Computed values

| crystal | symmetry | system | theory | remark | result |
|---|---|---|---|---|---|
| monoclinic HfO2 | P21/c | interstitial C, charge -1, spin 1/2, about C1 symmetry, nucleus: Hf with 7 O at 2.04 to 2.28 Å and 1 C at 2.51 Å, 2.51 Å from the atom with the most spin | DFT-HSE06 | this charge is never the stable one | net spin on the atom (in its Voronoi cell) 0.072 electrons; net p spin on the atom (in its PAW sphere) 0.001 electrons; net d spin on the atom (in its PAW sphere) 0.062 electrons |
| diamond cubic silicon | Fd-3m, no. 227 | Zn on a lattice site (Zn_Si), charge -1, spin 1/2, about Cs symmetry, nucleus: Si with 3 Si at 2.33 to 2.36 Å and 1 Zn at 2.36 Å, 3.87 Å from the atom with the most spin, mean of 2 alike | DFT-HSE06 | - | net spin on the atom (in its Voronoi cell) 0.039 electrons; net s spin on the atom (in its PAW sphere) 0.002 electrons; net p spin on the atom (in its PAW sphere) 0.015 electrons; net d spin on the atom (in its PAW sphere) 0.002 electrons |
| 4H-silicon carbide | - | vacancy–N complex (V_C–N_C), 4H polytype, charge 0, spin 1/2, on the hexagonal site of C and the quasi-cubic site of C, about Cs symmetry, nucleus: Si with 2 C at 2.01 Å and 3 Si at 2.37 to 2.63 Å, 2.63 Å from the atom with the most spin | DD-PBE0 on HSE06 geometries | - | net spin on the atom (in its Voronoi cell) 0.114 electrons |
| α-quartz silicon dioxide | P3221, no. 154 | P–As complex (P_Si–As_Si), charge -1, spin 1/2, about C1 symmetry, nucleus: Si with 4 O at 1.59 to 1.63 Å, 3.11 Å from the atom with the most spin | PBEsol on HSE06 geometries | this charge is never the stable one | net spin on the atom (in its Voronoi cell) 0.005 electrons |
| sinoite (disilicon dinitride oxide) | - | P incorporated on the Si sublattice (P_Si), charge 0, spin 1/2, about C1 symmetry, nucleus: Si with 1 O at 1.63 Å and 3 N at 1.71 to 1.72 Å, 2.98 Å from the atom with the most spin | r²SCAN on HSE06 geometries | this charge is never the stable one | net spin on the atom (in its Voronoi cell) 0.012 electrons |
| β-silicon nitride | P63/m, no. 176 | Mn incorporated on the Si sublattice (Mn_Si), charge +1, spin 1, about Cs symmetry, nucleus: Si with 4 N at 1.72 to 1.75 Å, 2.95 Å from the atom with the most spin, mean of 2 alike | DD-PBE0 on HSE06 geometries | - | net spin on the atom (in its Voronoi cell) 0.008 electrons |
| rutile stannic oxide | P42/mnm, no. 136 | vacancy–F complex (V_Sn–F_O), charge -2, spin 1/2, about C1 symmetry, nucleus: Sn with 6 O at 1.97 to 2.10 Å, 5.05 Å from the atom with the most spin | DD-PBE0 on HSE06 geometries | - | net spin on the atom (in its Voronoi cell) 0.000 electrons |
| zinc-blende GaP | F-43m | vacancy of Ga, charge -2, spin 1/2, about C3v symmetry, nucleus: Ga with 4 P at 2.33 to 2.40 Å, 5.8 Å from the atom with the most spin, mean of 3 alike | PBEsol on HSE06 geometries | - | net spin on the atom (in its Voronoi cell) 0.012 electrons |